With Stillinger-Weber (force field), we obtain for CdZn5SSe5 (space group P3m1) a B_0 of 64 GPa.

Calculations on cubic RhHfLiGe (space group F-43m) with MACE-MPA-0 (machine-learned potential) yield a B_0 of 180 GPa.

Calculations on ZrIrAl (space group P-62m) with PBEsol yield a B_0 of 178 GPa.

Calculations on Y2Si2Se7 (space group C2/m) with MACE-MPA-0 (machine-learned potential) yield a B_0 of 34 GPa.

Calculations on orthorhombic PbY4PTe2 (space group Imma) with PBEsol yield a B_0 of 69 GPa.

Calculations on SC16 GaAs (space group Pa-3) with optPBE-vdW yield a B_0 of 55 GPa. Experimentally, GaAs (zincblende, F-43m) has a bulk modulus of 77 GPa.

With MACE-MPA-0 (machine-learned potential), we obtain for monoclinic Ir2Nb (space group C2/m) a B_0 of 284 GPa.

With PBEsol, we obtain for Hf2MoCd (space group P4/mmm) a B_0 of 127 GPa.